Simulation summary

Compound & Symmetry & System & Method & Remark & Formation energy [eV] \\
\hline
trigonal BGa3N3P & P3m1, No. 156 & neutral Ga monovacancy (V_{Ga}) (site 1 of 3), 32-atom cell, from the pure elements & PET-OMat-S (machine-learned potential) & - & 5.9 \\
orthorhombic MoTa7 & Pmmm, No. 47 & neutral Ta monovacancy (V_{Ta}) (site 4 of 5), 32-atom cell, Mo-rich & GGA-PBEsol & - & 3.6 \\
triclinic Ag2F5Pd & P-1, No. 2 & neutral F monovacancy (V_{F}) (site 3 of 3), 32-atom cell, from the pure elements & mBEEF & doubtful: it includes the strain energy of another functional's geometry & 2.4 \\
monoclinic Co8NiZr3 & Cm, No. 8 & neutral Zr-on-Co antisite (Zr_{Co}) (site 1 of 4), 36-atom cell, from the pure elements & GGA-PBEsol & doubtful: it relaxed to a cell whose proportions differ from the given one's by over 8% & 0.6 \\
monoclinic Pb3SSe2 & P21/m, No. 11 & neutral Pb monovacancy (V_{Pb}) (next to 3 S and 3 Se), 24-atom cell, from the pure elements & WC & doubtful: it includes the strain energy of another functional's geometry & 2.4 \\
La3Pt2NiIn3 & P31m & neutral Pt vacancy, 27-atom cell, from the pure elements & GGA-PBEsol & - & 2.3 \\
rhombohedral Cr3InTe8V & R3m, No. 160 & neutral Cr-on-Te antisite (Cr_{Te}) (next to 3 Cr and 1 In), 26-atom cell, from the pure elements & GGA-PBEsol & - & 3.5 \\
tetragonal AlCuV2 & P4/mmm, No. 123 & neutral Al-on-vanadium antisite (Al_{V}), 32-atom cell, from the pure elements & GGA-PBEsol & - & -0.1 \\
trigonal Mo2NbSe2Te4 & P3m1, No. 156 & neutral Te monovacancy (V_{Te}) (site 3 of 4), 36-atom cell, from the pure elements & optB88-vdW & doubtful: it includes the strain energy of another functional's geometry & 2.3 \\
Ni2InSn & Pmm2 & neutral Sn vacancy (site 3 of 3), 24-atom cell, from the pure elements & r2SCAN meta-GGA & - & 1.7 \\
Ge2SSe & P3m1 & neutral S-on-Se antisite (site 1 of 3), 48-atom cell, from the pure elements & DFT-LDA & doubtful: it includes the strain energy of another functional's geometry & -0.2 \\
orthorhombic GeSe4Sr3 & Pmn21, No. 31 & neutral Ge monovacancy (V_{Ge}), 32-atom cell, from the pure elements & SevenNet-0 (machine-learned potential) & doubtful: the cell, or its vacuum, may be too small for this result & 0.9 \\
orthorhombic CuPd5Sn2 & Pbam, No. 55 & neutral Pd monovacancy (V_{Pd}) (site 2 of 3), 32-atom cell, from the pure elements & MACE-MPA-0 (machine-learned potential) & - & 1.2 \\
Ti3WMo2B4 & Amm2 & neutral Mo-on-Ti antisite (10-fold site), 30-atom cell, from the pure elements & GGA-PBEsol & - & 0.1 \\
orthorhombic NbS6Se2W3 & Imm2, No. 44 & neutral W monovacancy (V_{W}) (next to 3 S and 3 Se), 24-atom cell, from the pure elements & rVV10 & - & 4.4 \\
tetragonal Co4Hf5Pd & P4/mmm, No. 123 & neutral Hf monovacancy (V_{Hf}) (site 3 of 3), 40-atom cell, from the pure elements & MACE-MPA-0 (machine-learned potential) & - & 1.9 \\
rhombohedral AsGa6Sb5 & R3, No. 146 & neutral Ga monovacancy (V_{Ga}) (site 2 of 4), 24-atom cell, from the pure elements & GGA-PBEsol & doubtful & 1.7 \\
tetragonal Hg4SSeTe2 & I-42m, No. 121 & neutral Hg monovacancy (V_{Hg}), 32-atom cell, from the pure elements & PET-OMAD-S (machine-learned potential) & - & 1.5 \\
rhombohedral AgCl6Na2Pb & R3, No. 146 & neutral Cl monovacancy (V_{Cl}) (site 2 of 2), 30-atom cell, from the pure elements & r2SCAN meta-GGA & - & 0.8 \\
trigonal ordered AlAs0.75Sb0.25 & P3m1, No. 156 & neutral Li interstitial (Li_{i}), 64-atom cell, from the pure elements & optB88-vdW & doubtful: it includes the strain energy of another functional's geometry & 0.6 \\
tetragonal Al5NiPt2Ru2 & P4/mmm, No. 123 & neutral Al-on-Pt antisite (Al_{Pt}), 40-atom cell, from the pure elements & MACE-MPA-0 (machine-learned potential) & - & 1.9 \\
tetragonal GaRh4TiZn2 & P4/mmm, No. 123 & neutral Zn-on-Ga antisite (Zn_{Ga}), 32-atom cell, from the pure elements & r2SCAN+SOC & - & 0.7 \\
monoclinic RuSi2Ta2 & C2/m, No. 12 & neutral Ta monovacancy (V_{Ta}), 30-atom cell, from the pure elements & GGA-PBEsol & - & 2.8 \\
ZnAl2SnO6 & R3 & neutral O vacancy (site 1 of 2), 40-atom cell, from the pure elements & mBEEF & doubtful: it includes the strain energy of another functional's geometry & 5.7 \\
triclinic PtS4Se4Sn3 & P1, No. 1 & neutral Se-on-Sn antisite (Se_{Sn}) (site 2 of 3), 24-atom cell, from the pure elements & OFR2 & doubtful: it includes the strain energy of another functional's geometry & 1.9 \\
monoclinic AsBeGeP & Cc, No. 9 & neutral Ge-on-As antisite (Ge_{As}), 40-atom cell, from the pure elements & PBEsol+D3 & doubtful: it includes the strain energy of another functional's geometry & 1.2 \\
rhombohedral BiCa2Sb & R3m, No. 160 & neutral Ca monovacancy (V_{Ca}) (site 2 of 2), 32-atom cell, from the pure elements & r2SCAN meta-GGA & - & 3.0 \\
tetragonal CuS4Zr2 & I41/amd, No. 141 & neutral S monovacancy (V_{S}), 28-atom cell, from the pure elements & SevenNet-0 (machine-learned potential) & - & 3.7 \\
tetragonal Ba8Bi5Te & I-4, No. 82 & neutral Te-on-Bi antisite (Te_{Bi}) (site 2 of 2), 28-atom cell, from the pure elements & HSE06 hybrid DFT & doubtful: it includes the strain energy of another functional's geometry & -2.3 \\
orthorhombic Co6Ga5Ge & Cmmm, No. 65 & neutral Co monovacancy (V_{Co}) (next to 6 Co, 6 Ga and 2 Ge), 36-atom cell, from the pure elements & r2SCAN+rVV10 & doubtful: it includes the strain energy of another functional's geometry & 0.3 \\
ordered Zr0.5Ti0.5I2 & - & neutral Ti-on-Zr antisite (Ti_{Zr}) in a sheet, 36-atom cell, from the pure elements & HSE06 hybrid DFT & - & 0.7 \\
monoclinic MoPdSe6Zr & Cm, No. 8 & neutral Pd interstitial (Pd_{i}), 27-atom cell, from the pure elements & rVV10 & - & 0.1 \\